First-principles data

At the r2SCAN meta-GGA level, AlInLi2S3Se in P1, no. 1 (-0.8% (001) biaxial strain) shows a lowest Γ-point phonon frequency excluding acoustic modes (imaginary reported as negative) of 89.02 cm⁻¹.
According to BEEF-vdW, Mg3PCl3 in Pm-3m has a lowest Γ-point phonon frequency excluding acoustic modes (imaginary reported as negative) of 45.11 cm⁻¹.